Compound, Symmetry, Case, Functional, Result
LaNiSb, F-43m, -, DFT (r2SCAN), energy of the ZrBeSi-type phase relative to this phase -33 meV/atom
bismuth scandium oxide BiSc2O5, P2_1/m, -, "the learned potential PET-MAD, at its own relaxed structure and not DFT's", V0 (MLIP-relaxed structure) 14.47 Å^3/atom; MLIP formation energy (MLIP-relaxed structures) -2.754 eV per atom; machine-learned force field energy above the hull of competing phases at MLFF-optimised geometries 80 meV/atom
MnHoPS, P3m1, -, r²SCAN+rVV10, formation energy per atom -1.51 eV per atom
Fe10O13(OH)4·4H2O, C2, -, r²SCAN+U, net magnetic moment μ 0.00 μB/atom
iron mononitride (FeN), F-43m, "double counting: fixed, bands: pbesol, kelvin: 600", "PBEsol+DMFT at 600 K with a fixed double counting, paramagnetic", DMFT gap in the paramagnetic phase 0.0 eV; maximum persistent local magnetic moment along one axis in the paramagnetic state (DMFT) 0.89 μB; maximum DMFT instantaneous local moment √⟨m_z²⟩ 2.13 μB
molybdenum silicide MoSi3, P4_2/mnm, -, DFT (r2SCAN), mean atomic volume 17.2 Å^3/atom
calcium phosphide (Ca3P2), R-3c, (10-14) facet, DFT (r2SCAN), surface energy per unit area 0.80 J m⁻²
Ti3Mn4GaH, P4/mmm, -, DFT (r2SCAN), shear modulus of elasticity 63 GPa; elastic modulus 150 GPa
yttrium boride Y4B, R-3m, -, DFT (r2SCAN), "highest magnetic moment on any atom 0.48 μB; magnetization 0.18 T; modulus of the electron spin polarization P(EF) 21 %; lowest energy among non-FM spin configurations, referenced to FM 5 meV per magnetic atom"
bismuth ruthenium oxide BiRuO4, P1, -, hybrid DFT (HSE06), calculated direct gap Eg^dir 1.79 eV; volumetric mass density 8.23 g cm⁻³; energy above the lowest-energy combination of other phases 25 meV/atom
Fe2Ni3GeO8, R-3m, start: HSE06, G₀W₀@HSE06, "HSE06+G0W0 band gap 3.73 eV; minimum direct quasiparticle gap within a single spin channel (G_0W_0, HSE06 starting point) 3.91 eV; CBM spin splitting ΔE_CBM (G₀W₀/HSE06) 0.49 eV; valence band edge spin splitting (HSE06+G0W0) 0.15 eV"
lithium scandium oxide LiSc2O3, Cmmm, -, DFT (r2SCAN), net magnetic moment μ 0.00 μB/atom
MgBeTe2, Pna21, -, r²SCAN+rVV10, shear modulus of elasticity 22 GPa; elastic modulus 58 GPa
IrGa6MnCo4Sr12As6O18, C222, -, DFT (r2SCAN), K0 98 GPa
CuMgFeO3, P4/nmm, -, r²SCAN+U, "highest magnetic moment on any atom 3.45 μB; magnetization 0.00 T; modulus of the electron spin polarization P(EF) 0.00 %; lowest energy among non-FM spin configurations, referenced to FM -27 meV per magnetic atom"
lanthanum manganese aluminum nitride LaMn3AlN4, P4_2/m, -, DFT (r2SCAN), "highest magnetic moment on any atom 3.47 μB; magnetization 0.00 T; modulus of the electron spin polarization P(EF) 0.00 %; lowest energy among non-FM spin configurations, referenced to FM -372 meV per magnetic atom"
nickel palladium hydride Ni3PdH, Pm-3m, -, DFT (PBEsol), K0 220 GPa
Ti3LaSr2H3O6, P6_3/mmc, -, DFT (r2SCAN), "highest magnetic moment on any atom 0.50 μB; magnetization 0.00 T; modulus of the electron spin polarization P(EF) 0.00 %; lowest energy among non-FM spin configurations, referenced to FM -10 meV per magnetic atom"
barium calcium germanide Ba4CaGe, P4/nmm, -, DFT (r2SCAN), net magnetic moment μ 0.01 μB/atom
nickel gold hydride Ni3AuH, Pm-3m, -, DFT (r2SCAN), mean atomic volume 10.2 Å^3/atom
CoNi2Be3, P-3m1, -, DFT (r2SCAN), shear modulus of elasticity 140 GPa; elastic modulus 342 GPa
ScBP2 (110) surface, I-42d, -, DFT (r2SCAN), surface energy per unit area 0.73 J m⁻²
indium osmium oxide InOsO4, I4_1md, -, hybrid DFT (HSE06), calculated direct gap Eg^dir 1.69 eV; volumetric mass density 8.68 g cm⁻³; energy above the lowest-energy combination of other phases 3 meV/atom
Zr3As2Se4 (001) surface, Immm, -, r²SCAN+D4, vacuum work function 5.34 eV